At the HSE06 level, the Ca_Hf-V_O associate in monoclinic HfO2 in No. 14 (charge -1, spin 1/2, on the O site with 3 Hf at a mean 2.08 Å, about C1 symmetry, nucleus: O with 4 Hf at 2.08 to 2.25 Å, 4.92 Å from the atom with the most spin) shows an a_iso(¹⁷O) of -7.87 MHz, an electron–nuclear dipolar coupling constant T for ¹⁷O (A∥ = A_iso + 2T) of -1.31 MHz, a net spin within the atom's Voronoi cell of 0.009 electrons, a s-projected spin magnetization within the atom's PAW sphere of 0.001 electrons and a p-orbital spin population in the atom's PAW sphere of 0.005 electrons.
According to PBEsol on HSE06 geometries, Co_Zr in monoclinic ZrO2 (charge 0, spin 5/2, about C1 symmetry, nucleus: O with 1 Co at 2.06 Å and 3 Zr at 2.13 to 2.24 Å, 2.06 Å from the atom with the most spin) has an a_iso(¹⁷O) of -10.0 MHz, an electron–nuclear dipolar coupling constant T for ¹⁷O (A∥ = A_iso + 2T) of -2.86 MHz, a C_Q(¹⁷O) of -2.00 MHz and a net spin within the atom's Voronoi cell of 0.120 electrons.
According to DD-PBE0 on HSE06 geometries, the Cl_O-Ge_Al associate in α-Al2O3 (charge +1, spin 1/2, about C1 symmetry, nucleus: O with 1 Ge at 1.83 Å and 3 Al at 1.85 to 2.02 Å, 1.83 Å from the atom with the most spin) (remark: this charge is never the stable one) has an a_iso(¹⁷O) of -113 MHz, an electron–nuclear dipolar coupling constant T for ¹⁷O (A∥ = A_iso + 2T) of -19.5 MHz and a net spin within the atom's Voronoi cell of 0.108 electrons.
According to HSE06, the Ti_Mg-V_O associate in MgO (charge +1, spin 1/2, about C2v symmetry, nucleus: O with 1 Ti at 2.10 Å and 5 Mg at 2.11 to 2.13 Å, 2.1 Å from the atom with the most spin, mean of 2 alike) has an a_iso(¹⁷O) of -1.71 MHz, an electron–nuclear dipolar coupling constant T for ¹⁷O (A∥ = A_iso + 2T) of -5.40 MHz, a C_Q(¹⁷O) of 0.79 MHz, a nuclear quadrupole coupling asymmetry η of 0.81, a net spin within the atom's Voronoi cell of 0.037 electrons and a p-orbital spin population in the atom's PAW sphere of 0.016 electrons.